Calculated properties

Task: estimate the r2SCAN meta-GGA result for Hf₂Ru₅B₄ (Pbam).
Answer: L* (CIELAB colour) 75, a* value 1, yellowness (b*) -1 and chroma (C*ab) 1

Q: What does r2SCAN meta-GGA give for Cm₃CoAl₃Ge₂ (P-62m)?
A: The L* (CIELAB colour) is 77, the a* value is 1, the yellowness (b*) is 0.00 and the chroma (C*ab) is 1.

Task: estimate the r2SCAN meta-GGA result for Sc2Mg (P-3m1).
Answer: L* (CIELAB colour) 79, a* value 1, yellowness (b*) -5 and chroma (C*ab) 5

Task: estimate the r2SCAN meta-GGA result for Ta₃RuN (Cmcm).
Answer: L* (CIELAB colour) 79, a* value 1, yellowness (b*) 1 and chroma (C*ab) 2

Task: estimate the r2SCAN meta-GGA result for La₂YAu (Imm2).
Answer: L* (CIELAB colour) 82, a* value -1, yellowness (b*) 1 and chroma (C*ab) 2

Task: estimate the r2SCAN+rVV10 result for La₆As₅Se (C2/m).
Answer: L* (CIELAB colour) 63, a* value 2, yellowness (b*) 2 and chroma (C*ab) 3

Task: estimate the r2SCAN meta-GGA result for RhPt (I4₁/amd).
Answer: L* (CIELAB colour) 92, a* value 0.00, yellowness (b*) 3 and chroma (C*ab) 3

Task: estimate the r2SCAN meta-GGA result for YVRu₂ (P4/mmm).
Answer: L* (CIELAB colour) 83, a* value -1, yellowness (b*) 0.00 and chroma (C*ab) 1

Q: What does r2SCAN meta-GGA give for Zr2Ni4ZnAl (P-3m1)?
A: The L* (CIELAB colour) is 73, the a* value is 0.00, the yellowness (b*) is -2 and the chroma (C*ab) is 2.

Task: estimate the r2SCAN meta-GGA result for Ta₂GaC (R-3m).
Answer: L* (CIELAB colour) 75, a* value -1, yellowness (b*) 3 and chroma (C*ab) 3

Q: What does r2SCAN meta-GGA give for Sc4Ga5Al (P4/m)?
A: The L* (CIELAB colour) is 78, the a* value is 0.00, the yellowness (b*) is 1 and the chroma (C*ab) is 1.

Q: What does r2SCAN meta-GGA give for Mg₁₄AlBi (Amm2)?
A: The L* (CIELAB colour) is 95, the a* value is 0.00, the yellowness (b*) is 0.00 and the chroma (C*ab) is 0.00.

Task: estimate the r2SCAN meta-GGA result for SrMgCuGe₂ (I-4m2).
Answer: L* (CIELAB colour) 72, a* value -1, yellowness (b*) -3 and chroma (C*ab) 3

Task: estimate the r2SCAN+rVV10 result for La₈P₃SeS₄ (R-3m).
Answer: L* (CIELAB colour) 45, a* value -10, yellowness (b*) -19 and chroma (C*ab) 22

Q: What does r2SCAN meta-GGA give for ordered Ta₀.₅Nb₂.₅Mo₂ (P4/mmm)?
A: The L* (CIELAB colour) is 80, the a* value is 2, the yellowness (b*) is 0.00 and the chroma (C*ab) is 2.

Task: estimate the r2SCAN meta-GGA result for Ca2Pd3Sn4 (Cmce).
Answer: L* (CIELAB colour) 82, a* value -2, yellowness (b*) 9 and chroma (C*ab) 10

Q: What does r2SCAN meta-GGA give for BaSr₂Zn₆ (P6/mmm)?
A: The L* (CIELAB colour) is 85, the a* value is -2, the yellowness (b*) is 7 and the chroma (C*ab) is 7.

Q: What does r2SCAN meta-GGA give for PtAgAu₄ (Cmc2₁)?
A: The L* (CIELAB colour) is 82, the a* value is 1, the yellowness (b*) is 6 and the chroma (C*ab) is 6.

Task: estimate the r2SCAN+rVV10 result for BaRuInP (P4/nmm).
Answer: L* (CIELAB colour) 74, a* value 3, yellowness (b*) 8 and chroma (C*ab) 9

Task: estimate the r2SCAN meta-GGA result for NiRh₄Zn₂Sn (P4/mmm).
Answer: L* (CIELAB colour) 81, a* value -1, yellowness (b*) 2 and chroma (C*ab) 2

Q: What does r2SCAN meta-GGA give for Nb₃In (Pm-3n)?
A: The L* (CIELAB colour) is 80, the a* value is 5, the yellowness (b*) is 1 and the chroma (C*ab) is 5.

Q: What does r2SCAN meta-GGA give for BaSrPdSi₃ (Fmmm)?
A: The L* (CIELAB colour) is 64, the a* value is 6, the yellowness (b*) is -3 and the chroma (C*ab) is 7.

Q: What does r2SCAN meta-GGA give for Pr3Sn5 (Cmcm)?
A: The L* (CIELAB colour) is 79, the a* value is 0.00, the yellowness (b*) is 0.00 and the chroma (C*ab) is 0.00.

Q: What does r2SCAN meta-GGA give for Sc₆MgRh₅ (Immm)?
A: The L* (CIELAB colour) is 71, the a* value is 5, the yellowness (b*) is 10 and the chroma (C*ab) is 11.